Calculated properties

| Crystal | Symmetry | System | Theory | Change in volume [%] |
|---|---|---|---|---|
| CuPt-type In0.5Al0.5P | - | at 4 GPa | DFT (r2SCAN) | -4.515 |
| rhombohedral TiBaO3 | - | at 8 GPa | DFT (PBEsol) | -5.117 |
| InLiTe2 | No. 164 | at 6 GPa | hybrid DFT (HSE06) | -11.98 |
| GaAl4N5 | I4/m | at 4 GPa | DFT (r2SCAN) | -1.419 |
| La2O2Se | P-3m1 | at 2 GPa | DFT (r2SCAN) | -1.935 |
| Ru2La2GeSi | No. 99 | at 6 GPa | DFT (r2SCAN) | -6.830 |
| Sn6AuNi5 | No. 148 | at 4 GPa | DFT (r2SCAN) | -3.053 |
| wurtzite BeS | - | at 3 GPa | DFT (r2SCAN) | -2.891 |